DFT results

hybrid DFT (HSE06) run on Sn5SiGe6 (P31m), strained +4.5% in shear between [1-100] and [11-20] (remark: doubtful: the step to a band edge, which was taken from another method's bands, may not hold here) finished: theoretical VBM–CBM gap = 0.00 eV